- Ru60Ta15C25 with an amorphous structure, liquid-quenched, without atomic vibrations: LDA + Kubo-Greenwood on PBEsol geometries (remark: the same calculation in r2SCAN missed its lab check on glasses; some light atoms bonded to each other; a learned potential made the glass) residual resistivity 137 μΩ cm
- titanium disilicide (Fddd), randomly placed Ni atoms on Ti sites, 36% of Ti sites, equivalent to 11.9 per 100 total lattice sites, no thermal vibrations, isotropic average: PBEsol + Kubo-Greenwood residual resistivity 181 μΩ cm, residual resistivity per defect concentration 15 μΩ cm per % of sites
- copper (Fm-3m), randomly placed Br atoms on Cu sites, N_defects/N_sites = 2.9/100, static ions, directional average: r2SCAN + Kubo-Greenwood on PBEsol geometries residual resistivity 22.0 μΩ cm, residual resistivity per defect concentration 7.6 μΩ cm per % of sites
- metallic rhodium (Fm-3m), randomly placed Zr atoms on Rh sites, N_defects/N_sites = 5.8/100, static ions, directional average: PBEsol + Kubo-Greenwood residual resistivity 17.0 μΩ cm, residual resistivity per defect concentration 2.9 μΩ cm per % of sites
- amorphous W36Si24C40, melt-quenched, atoms at rest: LDA + Kubo-Greenwood on PBEsol geometries (remark: the same calculation in r2SCAN missed its lab check on glasses; glasses richer in Si come out far too low; some light atoms bonded to each other; a learned potential made the glass) residual resistivity 246 μΩ cm
- scandium trialuminide (Pm-3m), randomly placed Pd atoms on Al sites, 4% of Al sites, equivalent to 2.9 per 100 total lattice sites, no thermal vibrations, isotropic average: LDA + Kubo-Greenwood on PBEsol geometries residual resistivity 30.1 μΩ cm, residual resistivity per defect concentration 10 μΩ cm per % of sites
- Co2Si (Pnma), randomly placed Co atoms on Si sites, 12.0 per 100 lattice sites, or 36% of the Si sites, begun with parallel moments, atoms at rest, averaged over directions, two spin channels in parallel: r2SCAN + Kubo-Greenwood on PBEsol geometries (remark: may be somewhat high, as the method gives the perfect crystal a resistivity too; spin mixing could raise it; unreliable and perhaps mostly an artifact, as the method gives even the perfect crystal a sizable resistivity; the host has few or slow carriers, so it may be off severalfold; functionals differ widely on it; any ferromagnetism of this host is weak, and may not be real; this functional tends to overestimate metals' moments) residual resistivity 65.1 μΩ cm, residual resistivity per defect concentration 5.4 μΩ cm per % of sites
- W60B15N25 with an amorphous structure, liquid-quenched, without atomic vibrations: LDA + Kubo-Greenwood on PBEsol geometries (remark: the same calculation in r2SCAN missed its lab check on glasses; some light atoms bonded to each other; a learned potential made the glass) residual resistivity 175 μΩ cm
- AlCu (C2/m), randomly placed Cl atoms on Cu sites, 12% of Cu sites, equivalent to 6.0 per 100 total lattice sites, no thermal vibrations, isotropic average: r2SCAN + Kubo-Greenwood on PBEsol geometries (remark: the lattice partly rebuilt itself on relaxing) residual resistivity 106 μΩ cm, residual resistivity per defect concentration 18 μΩ cm per % of sites
- Ni30Al45N25 with an amorphous structure, liquid-quenched, without atomic vibrations: PBEsol + Kubo-Greenwood (remark: the same calculation in r2SCAN missed its lab check on glasses; the true value may be far higher, owing to localization; its elements have begun to separate, so it may depend on the cell's size; not fully relaxed; a learned potential made the glass) residual resistivity 338 μΩ cm
- amorphous Ni2Si, melt-quenched, begun with parallel moments, atoms at rest, two spin channels in parallel: r2SCAN + Kubo-Greenwood on PBEsol geometries (remark: the same calculation in PBEsol missed its lab check on glasses; this functional tends to overestimate metals' moments; a learned potential made the glass) residual resistivity 125 μΩ cm
- Al (Fm-3m), randomly placed F atoms on Al sites, 2.9 per 100 lattice sites, atoms at rest, averaged over directions: PBEsol + Kubo-Greenwood (remark: many defects may have changed form on relaxing) residual resistivity 8.8 μΩ cm, residual resistivity per defect concentration 3.1 μΩ cm per % of sites
- copper dialuminide (I4/mcm), randomly placed Zr atoms on Al sites, 9% of Al sites, equivalent to 6.2 per 100 total lattice sites, no thermal vibrations, isotropic average: PBEsol + Kubo-Greenwood (remark: many defects may have changed form on relaxing; not fully relaxed) residual resistivity 69.7 μΩ cm, residual resistivity per defect concentration 11 μΩ cm per % of sites
- elemental ruthenium (P63/mmc), randomly placed Mo atoms on Ru sites, N_defects/N_sites = 6.2/100, static ions, directional average: LDA + Kubo-Greenwood on PBEsol geometries residual resistivity 7.0 μΩ cm, residual resistivity per defect concentration 1.1 μΩ cm per % of sites
- nickel monosilicide (Pnma), randomly placed Pd atoms on Ni sites, 24% of Ni sites, equivalent to 12.0 per 100 total lattice sites, no thermal vibrations, isotropic average: r2SCAN + Kubo-Greenwood on PBEsol geometries (remark: the extrapolation to zero broadening is over 20% unsure) residual resistivity 10.6 μΩ cm, residual resistivity per defect concentration 0.88 μΩ cm per % of sites
- nickel monoaluminide (Pm-3m), randomly placed Ge atoms on Al sites, 50% of Al sites, equivalent to 25.0 per 100 total lattice sites, no thermal vibrations, isotropic average: r2SCAN + Kubo-Greenwood on PBEsol geometries residual resistivity 16.3 μΩ cm, residual resistivity per defect concentration 0.65 μΩ cm per % of sites
- iridium (Fm-3m), randomly placed I atoms on Ir sites, N_defects/N_sites = 2.9/100, static ions, directional average: PBEsol + Kubo-Greenwood residual resistivity 15.7 μΩ cm, residual resistivity per defect concentration 5.4 μΩ cm per % of sites
- W30Si45N25 with an amorphous structure, liquid-quenched, without atomic vibrations: LDA + Kubo-Greenwood on PBEsol geometries (remark: the same calculation in r2SCAN missed its lab check on glasses; the true value may be far higher, owing to localization; glasses richer in Si come out far too low; quenched so fast that a real film may be bonded otherwise; not fully relaxed; a learned potential made the glass) residual resistivity 380 μΩ cm
- cobalt disilicide (Fm-3m), randomly placed interstitial C atoms, 12.1 per 100 lattice sites, begun on the site that a DFT search chose, begun with parallel moments, atoms at rest, averaged over directions, two spin channels in parallel: r2SCAN + Kubo-Greenwood on PBEsol geometries (remark: not checked against measurements; the interstitials may not be on their most stable site; another site could change it twofold or more; many defects may have changed form on relaxing; some light atoms bonded to each other; not fully relaxed; this functional tends to overestimate metals' moments) residual resistivity 150 μΩ cm, residual resistivity per defect concentration 12 μΩ cm per % of sites
- Ru60Al15O25 with an amorphous structure, liquid-quenched, without atomic vibrations: LDA + Kubo-Greenwood on PBEsol geometries (remark: the same calculation in r2SCAN missed its lab check on glasses; its elements have begun to separate, so it may depend on the cell's size; a learned potential made the glass) residual resistivity 188 μΩ cm
- elemental tantalum (Im-3m), randomly placed Mo atoms on Ta sites, N_defects/N_sites = 6.0/100, static ions, directional average: r2SCAN + Kubo-Greenwood on PBEsol geometries (remark: spin-orbit coupling, which is left out, would probably raise it) residual resistivity 4.6 μΩ cm, residual resistivity per defect concentration 0.77 μΩ cm per % of sites